Crystal  Symmetry  System  Functional  Remark  Result
Ca2In3Pt2Sn  No. 8  Zr substitutional on Ca (next to 8 In, 3 Pt and 2 Sn), substituted fraction x = 1/8  r2SCAN+SOC  -  D(E) averaged from about 0.4 eV below to about 0.4 eV above E_F 0.351 states/eV per atom
Al2AsInP2  No. 8  (010)-oriented surface, thickness t = 6.0 Å  PBEsol  -  theoretical E_g^dir 0.733 eV
VPd14Al  P4/mmm  -  MS-PBEl  -  D(E) averaged from about 0.4 eV below to about 0.4 eV above E_F 1.089 states/eV per atom
Hf5MnRh4  P4/mmm  (110) surface, 4.5 Å film  HSE06  -  WF 3.89 eV
GaHfTa  No. 46  -  PBEsol  -  bulk modulus B 165 GPa
AsOSc2  No. 166  Cl substitutional on O, x_Cl = 25%  HSE06  -  D(E) averaged from about 0.4 eV below to about 0.4 eV above E_F 0.310 states/eV per atom
LaPdSb2  No. 129  (100)-oriented surface, thickness t = 6.7 Å  r2SCAN  doubtful: it includes the strain energy of another functional's geometry  surface energy γ 0.87 J/m²
PdAu2  R-3m  (10-11) surface, 13.5 Å film  EAM (force field)  -  surface energy γ 1.32 J/m²
Cd2Zn6Se5STe2  Cm  -  Stillinger-Weber (force field)  -  V/N 25.0 Å^3/atom
Mg3SnZn2  No. 123  (110)-oriented surface, thickness t = 4.7 Å  BEEF-vdW  doubtful: it includes the strain energy of another functional's geometry  surface energy γ 0.59 J/m²
ordered Cd0.8Hg0.2S0.8Te0.2  No. 8  (010)-oriented surface, thickness t = 8.4 Å  HISS  -  CBM depth below vacuum 3.91 eV
La3SbO7  Cmcm  neutral O interstitial, 44-atom cell  HSE06  -  theoretical maximum bandgap in the neighbourhood of the Fermi energy 4.632 eV; theoretical gap between the highest occupied and lowest unoccupied levels 4.632 eV
GeInZr4  No. 124  neutral In-on-Zr antisite defect, calculated in a cell of 24 atoms  r2SCAN+D3(BJ)  -  D(E) averaged from about 0.4 eV below to about 0.4 eV above E_F 0.718 states/eV per atom
As4Ga4InN  No. 8  neutral As-site vacancy (site 4 of 4), calculated in a cell of 30 atoms  r2SCAN+D3(BJ)  doubtful: the moment doesn't fit the electron count, so bands are partly filled on this k-mesh  net spin magnetic moment per cell 0.852 μB; highest spin magnetic moment among all atomic sites 0.053 μB
Cl6K2RbTi  No. 148  -  r2SCAN+D3(BJ)-ATM  doubtful: it includes the strain energy of another functional's geometry  alloy formation enthalpy from the R-3 parent compounds K3TiCl6 and Rb3TiCl6 11.09 meV atom⁻¹
Co2PtW  No. 119  (100)-oriented surface, thickness t = 9.1 Å  r2SCAN  -  theoretical VBM–CBM gap 0.00 eV
AgAuCs10O4Te2  No. 139  -  PBEsol  -  V/N 37.7 Å^3/atom
Ag2Pd7Sr3  No. 12  -  PBEsol  -  D(E) averaged from about 0.4 eV below to about 0.4 eV above E_F 0.437 states/eV per atom
SrPtAs  P-6m2  (11-20) surface, 8.5 Å film  r2SCAN  -  surface energy γ 0.99 J/m²
Ag2Pt  No. 10  -  r2SCAN+SOC  doubtful: it includes the strain energy of another functional's geometry  E_form -0.02 eV/atom
Co8MoNbTa2  No. 156  neutral Ta-site vacancy (next to 12 Co, 1 Mo and 3 Nb), 36-atom host supercell, chemical potentials taken from the elemental phases  r2SCAN  doubtful: it includes the strain energy of another functional's geometry  E_f 2.15 eV
InLa3O6  No. 36  -  PBEsol  -  theoretical maximum bandgap in the neighbourhood of the Fermi energy 2.721 eV; theoretical gap between the highest occupied and lowest unoccupied levels 2.721 eV
ordered Mg0.25Hg0.5Zn0.25S  No. 160  (11-20)-oriented surface, thickness t = 6.0 Å  HISS  -  theoretical VBM–CBM gap 3.07 eV
C2CoSc  No. 129  (100)-oriented surface, thickness t = 15.0 Å  PBEsol  -  WF 3.99 eV
Hf2Co2In  -  (100) film, about 7 Å thick (on the ordered crystal's own axes), with Ir for the outermost Co  HSEsol  -  theoretical VBM–CBM gap 0.00 eV
SSb4Sc5  No. 139  -  LDA  doubtful: it includes the strain energy of another functional's geometry  E_form -1.17 eV/atom
Mg4SrZn  No. 51  neutral Sr-on-Mg antisite defect (next to 8 Mg, 2 Sr and 2 Zn), calculated in a cell of 24 atoms  r2SCAN  -  average outward displacement of the defect's nearest neighbors 0.164 Å; maximum atomic displacement in the host lattice 0.299 Å
ordered Na0.5Li0.5N3  No. 10  -  PBEsol  -  electron effective mass m* 1.22 mₑ
ordered In0.5Ga0.5Sb  No. 6  Si substitutional on Sb (site 5 of 6), substituted fraction x = 1/12  PBEsol  -  energy of substitution 0.72 eV
Au2In2Sn  No. 164  -  rev-vdW-DF2  -  D(E) averaged from about 0.2 eV below to about 0.2 eV above E_F 0.385 states/eV per atom
Au2GaSn2  No. 36  (010)-oriented surface, thickness t = 19.4 Å  LDA  -  D(E) averaged from about 0.2 eV below to about 0.2 eV above E_F 0.297 states/eV per atom
CCr2La2Si2  No. 139  -  PBEsol  -  elastic stiffness c33 54.79 GPa; elastic stiffness c44 35.22 GPa; Voigt-Reuss-Hill Poisson ratio ν_VRH 0.172; longitudinal sound velocity v_l (polycrystalline) 4.729 km s⁻¹; polycrystalline transverse sound velocity 2.976 km s⁻¹; Debye temperature from elastic constants 373.6 K